Computed values

reaction Ru(acac)2(CO)2* → Ru(CH3C(O)CC(CH3)O)(acac)(CO)2* + H* on Al-terminated RuAl(100), acac: acetylacetonate; harmonic transition-state theory on r²SCAN+rVV10//rev-vdW-DF2 (remark: the same calculation in rev-vdW-DF2 missed its lab check on barriers; a bond is so stretched that an adsorbate may be little more than its pieces); lg(k_rev/s⁻¹) at 300 °C, site-normalised, unit coverages: -3.7